Simulation summary

the reaction SiH3CH3* → CH3* + SiH3* on Si-terminated TaSi2(10-12) precovered with 7.9 CH3 per nm², 1.53 nm² cell; harmonic transition-state theory on rev-vdW-DF2 (remark: this method missed its lab check on clean surfaces' barriers; the layer has a lower arrangement that the search missed; the barrier may be too high, as the path starts above the reactants' lowest state; the surface itself rearranges; counts from the reactant's rearranged layer; the top may be too high, as its layer is in a higher form than the reactant's; further bonds break past the saddle); log10 γ (reaction probability per gas-phase collision with the surface, no blocking by the layer, 300 °C): -22.7
α-phase Al2O3(0001) surface after hydroxylation, with an areal density of bridging OH of 15.3 nm⁻², reaction O-H* + [Cu(iPr-amd)]2 → O-Cu2(iPr-amd)* + HiPr-amd (first ligand exchange; iPr-amd = N,N'-diisopropylacetamidinato), in-plane supercell area 1.37 nm²; r2SCAN+rVV10; transition-state interatomic distance of the H–N bond made in the reaction: 1.08 Å; transition-state interatomic distance of the Cu–O bond made in the reaction: 2.44 Å; TS bond length of the O–H bond that is cleaved: 1.71 Å; TS bond length r(Cu–N), shortest of 3 bonds broken in the reaction: 1.89 Å; TS bond length r(Cu–N), longest of 3 bonds broken in the reaction: 3.12 Å; νi(TS), lower bound: 83 cm-1
H2* on Al-terminated Al3Ti(110) precovered with 17.1 Al*/nm², slab cell with a surface area of 1.4 nm²; rev-vdW-DF2; Bader net charge Q_ads: -0.02 e; ΔΦ_ads: -0.02 eV; harmonic ν_max of the adsorbate: 4275 cm-1
hafnon (HfO4Si), yttrium–hydrogen defect pair (Y(Hf)–H(i)), charge -1, spin 1/2, about C1 symmetry, nucleus: Y with 8 O at 2.22 to 2.41 Å and 1 H at 2.71 Å, part of the defect, 2.71 Å from the atom with the most spin; PBEsol on HSE06 geometries (remark: this charge is never the stable one); site spin magnetisation (Voronoi-cell integration): -0.003 electrons
single tin adatom at a close-packed step of Pt(100); transition-state theory on r2SCAN+rVV10 (remark: this method missed its lab check on barriers; the program warned about an electronic state); per-path rate constant for adatom hopping on the terrace at 25 °C: 0.022 s⁻¹; per-path rate constant for adatom hopping on the terrace at 100 °C: 15 s⁻¹; per-path rate constant for adatom hopping on the terrace at 250 °C: 25000 s⁻¹; per-path rate constant for adatom hopping on the terrace at 400 °C: 1.5e+06 s⁻¹
HfSi2 (space group Cmcm), free-standing (010) nanofilm (thickness 3.89 nm), 26 atomic layers, Si termination top and bottom, bulk-truncated d12(Si–Hf) = 2.10 Å, 300 K, I ∥ [001], site-projected within atomic spheres; r²SCAN; percentage of ballistic conductance due to states more than 75% localized within 5 Å of the surface: 28 %
gas-phase oxidative addition RhCp(CO) + HBr → RhHCpBr(CO); ωB97M-V//ωB97X-D3(BJ) (remark: this method missed its lab check on transition metals' reaction enthalpies); 298 K reaction enthalpy: -182.6 kJ/mol; reaction Gibbs energy ΔrG at 100 °C and 1 bar: -125.4 kJ/mol; reaction Gibbs energy ΔrG at 200 °C and 1 bar: -109.6 kJ/mol; reaction Gibbs energy ΔrG at 300 °C and 1 bar: -93.8 kJ/mol; reaction Gibbs energy ΔrG at 400 °C and 1 bar: -78.0 kJ/mol
Ga-Zn-O in the amorphous phase (Ga:Zn at. ratio 5:1), Ga atom (bonded to 5 O; 3.24 Å from the defect) at an O vacancy with one H 3.9 Å away (charge +1; as H on metal; the missing O was bonded to 3 Ga; the metals nearest to the vacant site are Ga at 1.8 Å, Ga at 2.1 Å, Ga at 2.4 Å, Ga at 2.9 Å and Ga at 3.2 Å); r²SCAN (remark: not checked against measurements; a learned potential made the glass; without the cell's charged background, about 0.2 eV higher per unit of positive charge; with the core hole its sign may differ); Ga 1s XPS binding energy shift (initial-state approximation) referenced to the mean of all Ga sites in the defect-free film: 0.41 eV; initial-state contribution to the Ga 1s binding energy shift, referenced to the same atom with no defect present: 0.25 eV
wurtzite GaN (space group P63mc), Mn on Ga's site next to interstitial Be, charge +1, Cs symmetry, local vibrational mode: the 7th highest of 7, in a phonon gap; r²SCAN (remark: its lab check passed, but had no case like this); harmonic ¹⁴N → ¹⁵N isotope shift for an N atom 1.73 Å from the defect Be atom: -6.5 cm-1
reactant complex for gas-phase oxidative addition of HI to RuCl2(CO)2 to give RuHCl2I(CO)2, singlet state; ωB97X-D3(BJ); d(I–H) for the bond broken by the reaction: 1.62 Å; MBO of the I–H bond that breaks in the reaction: 0.95; ruthenium–iodine distance for the bond that the reaction forms: 2.68 Å; MBO of the Ru–I bond that forms in the reaction: 0.53; ruthenium–hydrogen distance for the bond that the reaction forms: 3.33 Å; MBO of the Ru–H bond that forms in the reaction: 0.00
Pt at the P site of monolayer black phosphorus (free-standing); HSE06 (remark: the same atoms are lower as another defect; such sites, shapes and spins missed their lab check); μ_spin, net, at charge +1: 0.0 μ_B; minimum Pt–P distance for defect charge +1: 2.33 Å; Bader charge on Pt (q = +1): -0.23 e; μ_spin, net, at charge 0: 1 μ_B; minimum Pt–P distance for defect charge 0: 2.31 Å; Bader charge on Pt (q = 0): -0.28 e
an As vacancy with added H near the interface of Al2O3 on cation-terminated In0.5Ga0.5As(001), 2.0 Å into the In0.5Ga0.5As from interface 1, the upper cation-terminated (001) face of In0.5Ga0.5As against Al2O3; HSE06 (remark: one site in one model; the passivant doesn't stay bonded at the defect; its depth differs with its charge); total spin magnetization in charge state +1: 1 μ_B; length of the shortest bond formed by the H atom, with O, charge state +1: 0.988 Å; IAO charge on the hydrogen atom (q = +1): 0.36 e; max. Hirshfeld spin per atom (In, q = +1): 0.27 μ_B
reaction Al(EtCp)Cl* → AlCl* + (EtCp)* on Al/Co-terminated CoAl(110); harmonic transition-state theory on RPBE//rev-vdW-DF2 (remark: an adsorbate's ring lies on the surface, and has nearly left its metal); log10 of the forward rate constant in s⁻¹ at 200 °C: 7.8; log10 of the forward rate constant in s⁻¹ at 300 °C: 8.8; log10 of the forward rate constant in s⁻¹ at 400 °C: 9.5
β-Ga2O3 (space group C2/m), Mo on Ga's site, charge +2, spin 1/2, on the Ga site with 6 O at a mean 2.00 Å, about Cs symmetry, nucleus: O with 2 Ga at 1.89 to 2.07 Å and 1 Mo at 1.91 Å, 1.91 Å from the atom with the most spin, mean of 2 alike; r2SCAN on HSE06 geometries (remark: in a test radical the isotropic part was over 25% off the all-electron value); ¹⁷O isotropic hyperfine coupling constant: -3.00 MHz; anisotropic part b of the ¹⁷O hyperfine interaction (A∥ = a_iso + 2b): -7.95 MHz
monoclinic As2Se3 (space group P21/c), strontium incorporated on the arsenic sublattice, 4e position, CN = 3 (Se), average neighbour distance 2.42 Å; r2SCAN+rVV10 with HSE06 band edges (remark: a charge may not be stable; a further charge may be stable; this method missed its lab check); highest stable charge q: 3 e
amorphous InGaZnO_x (In/Ga/Zn molar ratio 1/4/1), O atom (bonded to 2 Ga and 1 Zn; 3.50 Å from the defect) at an O vacancy holding one H (charge -1; as H on metal; the missing O was bonded to 3 Ga and 1 Zn; nearest metals Ga at 1.5 Å, Ga at 1.8 Å, Zn at 2.2 Å, Ga at 2.4 Å and Zn at 3.4 Å); LAK on r2SCAN geometries (remark: such values missed their lab check; a learned potential made the glass; it may ionize in a larger cell; metals trap two of the electrons, and in HSE06 such forms are almost never as stable as charge +1); nuclear quadrupole coupling constant C_Q of ¹⁷O: -4.73 MHz
wurtzite OZn (space group P63mc), tellurium incorporated on the oxygen sublattice, total magnetization (μB): 1 for q = +1, 0 for q = 0; DD-r2SCAN (remark: from an extrapolated curve; such barriers missed their lab check, and real ones can be far lower); Eb,p (classical, CC diagram, q = 0 before capture): 0.21 eV
amorphous In-Ga-Zn oxide (In:Ga:Zn = 2:1:3), O atom (bonded to 4 Zn; 3.69 Å from the defect) at interstitial H (charge +1; as a hydroxyl; nearest metals Zn at 2.3 Å, Zn at 2.5 Å, Zn at 2.5 Å, Zn at 2.6 Å and Ga at 2.8 Å); r²SCAN (remark: such values missed their lab check; a learned potential made the glass); nuclear quadrupole coupling constant C_Q of ¹⁷O: -1.53 MHz; EFG tensor asymmetry: 0.70
4-atom Mg cluster adsorbed on H-passivated Si(100)-2×1, one H bonded to every dimer atom, lowest-energy geometry found, no chemical reaction with the support; rev-vdW-DF2 (remark: the same calculation in r2SCAN+rVV10 missed its lab check; rests on an intact structure that is metastable against reacting with the surface); formation energy per atom relative to the bulk metal: 0.97 eV; binding energy per atom relative to free atoms (positive = bound): 0.40 eV; energy required to break up into separate 2- and 2-atom clusters on the surface: 0.21 eV
Si(CH3)2(CHCH2) adsorbate on Al/Cu-terminated η2-CuAl(001) slab (axes b < c < a); RPBE//rev-vdW-DF2 (remark: the same calculation in rev-vdW-DF2 missed its lab check); formation energy E_f with respect to gaseous CH4, SiH4 and H2: 2.71 eV
MgO (space group Fm-3m), F on O's site next to interstitial H, charge 0, C3v symmetry, local vibrational mode: the highest of 2, 2-fold degenerate; HSE06 at r2SCAN's lattice; ω_harm: 1621 cm-1
otherwise hydrogen-covered InN(0001) surface, reaction OH* + H* → H2O(g) (recombinative desorption) at two neighbouring top atoms (In-OH and In-H), 0.75 ML H coverage, 1.30 nm² surface cell; transition-state theory on r2SCAN+rVV10 (remark: this method missed its lab check on barriers; the products lie above the transition state; the surface rearranged as it relaxed); log10 of the rate constant in s⁻¹ at 400 °C: 4.5; log10 of the rate constant in s⁻¹ at 550 °C: 6.2; log10 of the rate constant in s⁻¹ at 700 °C: 7.4
sublimation 1/2 Al2(hmds)2(Me)2(NH2)2(s) → AlC7H23N2Si2(g), molecular crystal, sp. gr. P21/c, Z(primitive) = 2, assumed isotypic with the Ga analogue; PBE0-D4//rev-vdW-DF2 (remark: the same calculation in rev-vdW-DF2 missed its lab check on differences between like compounds); ΔE_sub (static, no vibrations): 186.8 kJ/mol; ΔH_subl at T = 298 K: 179.2 kJ/mol
zinc-blende GaP, cadmium–magnesium defect pair (Cd(Ga)–Mg(Ga)), charge -1, spin 1/2, about Cs symmetry, nucleus: Ga with 4 P at 2.30 to 2.37 Å, 2.3 Å from the atom with the most spin, mean of 2 alike; HSE06; site spin magnetisation (Voronoi-cell integration): -0.002 electrons; PAW-sphere s spin population of the atom: -0.003 electrons; p contribution to the site's PAW-sphere spin magnetisation: -0.008 electrons; d contribution to the site's PAW-sphere spin magnetisation: 0.008 electrons